DFT results

HSE06 at r²SCAN's lattice run on sinoite (Si2N2O), P_Si center, q = -1, point group C1 finished: length of the defect's P-O bond = 1.603 Å